Computed values

Compound & System & Functional & Remark & Segregation energy relative to a substitutional site in bulk Si (negative = favorable segregation) [eV] \\
\hline
Au substituting for Si at the Σ19 (331)[1-10] symmetric tilt grain boundary in diamond-cubic Si & substituting for Si 3.8 Å from the boundary plane, charge 0, one solute atom per 0.97 nm² & DFT-r2SCAN & not checked against measurements & -0.12 \\